First-principles data

baddeleyite-type HfO₂, Au in an interstitial position (Auᵢ), spin magnetic moments of 0 and 1 μB in charge states +3 and +2, respectively / r²SCAN (remark: one charge is never the lowest (negative U); the host also self-traps holes; such energies were too low in their lab check) / vertical luminescence energy for valence-band hole capture, initial defect charge +2: 0.30 eV / vertical photoionization energy for hole emission from charge state +3: 2.74 eV
Si, substitutional Cl atom (ClSi), spin magnetic moments of 1 and 0 μB in charge states +2 and +1, respectively / HSE06 (remark: the spin is unsure; may be a broken-symmetry spin state; such energies were too low in their lab check) / classical (Franck-Condon) emission energy for radiative electron capture at charge +2: 0.90 eV / Franck-Condon photoionization energy for electron release from charge +1: 1.06 eV / vertical luminescence energy for valence-band hole capture, initial defect charge +1: 0.08 eV / vertical photoionization energy for hole emission from charge state +2: 0.24 eV
low quartz (SiO₂), Si vacancy defect (VSi), N↑ − N↓ equivalent to 1 μB at q = -1 and 0 μB at q = -2, higher-lying local minimum at q = -1 / r²SCAN (remark: one charge is never the lowest (negative U); such energies were too low in their lab check) / classical (Franck-Condon) emission energy for radiative electron capture at charge -1: 2.29 eV / Franck-Condon photoionization energy for electron release from charge -2: 4.63 eV / vertical luminescence energy for valence-band hole capture, initial defect charge -2: 1.98 eV / vertical photoionization energy for hole emission from charge state -1: 4.32 eV
cubic In₂O₃, substitutional Cr impurity at the In site (CrIn), 6-coordinate In site, mean In–O bond length 2.19 Å, spin-only moments 1 μB (charge +2) and 2 μB (charge +1) / HISS (remark: such values missed their lab check) / classical (Franck-Condon) emission energy for radiative electron capture at charge +2: 1.44 eV
Hf1 O4 Zr1 (space group Pc), substitutional Pt impurity at the Hf site (PtHf), N↑ − N↓ equivalent to 0 μB at q = -2 and 1 μB at q = -3, higher-lying local minimum at q = -3 / HSE06 (remark: one charge is never the lowest (negative U); the host also self-traps holes; such energies were too low in their lab check) / vertical luminescence energy for valence-band hole capture, initial defect charge -3: 3.32 eV
Ga1 N1, W in an interstitial position (Wᵢ), N↑ − N↓ equivalent to 0 μB at q = +4 and 1 μB at q = +3, higher-lying local minimum at q = +4 / r²SCAN (remark: such energies were too low in their lab check) / classical (Franck-Condon) emission energy for radiative electron capture at charge +4: 1.39 eV / vertical photoionization energy for hole emission from charge state +4: 0.97 eV
As1 Ga1, As on the Ga site (AsGa), spin magnetic moments of 0 and 1 μB in charge states +2 and +1, respectively / DD-r2SCAN (remark: such values missed their lab check) / classical (Franck-Condon) emission energy for radiative electron capture at charge +2: 0.77 eV / Franck-Condon photoionization energy for electron release from charge +1: 1.09 eV / vertical luminescence energy for valence-band hole capture, initial defect charge +1: 0.26 eV / vertical photoionization energy for hole emission from charge state +2: 0.58 eV
4H-SiC (space group P63mc), Mn on Si's site, on the hexagonal site of Si, net spin 2 μB at charge +1 and 3 μB at charge 0 / r²SCAN (remark: such energies were too low in their lab check) / classical (Franck-Condon) emission energy for radiative electron capture at charge +1: 1.25 eV / Franck-Condon photoionization energy for electron release from charge 0: 1.96 eV / vertical luminescence energy for valence-band hole capture, initial defect charge 0: 0.65 eV / vertical photoionization energy for hole emission from charge state +1: 1.35 eV
beta-Si₃N₄, Si on the N site (SiN), at the N site with 3 Si neighbors (average distance 1.74 Å), spin moment 1 μB in the 0 charge state and 0 μB in the -1 charge state, with the 0 charge state in a metastable structure / DD-r2SCAN (remark: one charge is never the lowest (negative U); such values missed their lab check) / classical (Franck-Condon) emission energy for radiative electron capture at charge 0: 2.60 eV / Franck-Condon photoionization energy for electron release from charge -1: 4.81 eV / vertical luminescence energy for valence-band hole capture, initial defect charge -1: 2.14 eV / vertical photoionization energy for hole emission from charge state 0: 4.35 eV
diamond-cubic Ge (space group Fd-3m), Fe on Ge's site, net spin 5 μB at charge -1 and 4 μB at charge -2 / HSE06 (remark: such energies were too low in their lab check) / classical (Franck-Condon) emission energy for radiative electron capture at charge -1: 0.26 eV / Franck-Condon photoionization energy for electron release from charge -2: 0.34 eV / vertical luminescence energy for valence-band hole capture, initial defect charge -2: 0.46 eV / vertical photoionization energy for hole emission from charge state -1: 0.53 eV
monoclinic Ga₂O₃, substitutional Te impurity at the O site (TeO), 3-coordinate O site, mean O–Ga bond length 1.91 Å, spin-only moments 1 μB (charge +3) and 0 μB (charge +2) / DD-r2SCAN (remark: one charge is never the lowest (negative U); such values missed their lab check) / classical (Franck-Condon) emission energy for radiative electron capture at charge +3: 2.21 eV / Franck-Condon photoionization energy for electron release from charge +2: 4.57 eV
monoclinic ZrO2 (space group P21/c), Li on Zr's site, net spin 1 μB at charge 0 and 0 μB at charge -1 / HSE06 (remark: the host also self-traps holes; such energies were too low in their lab check) / vertical luminescence energy for valence-band hole capture, initial defect charge -1: 0.18 eV / vertical photoionization energy for hole emission from charge state 0: 3.20 eV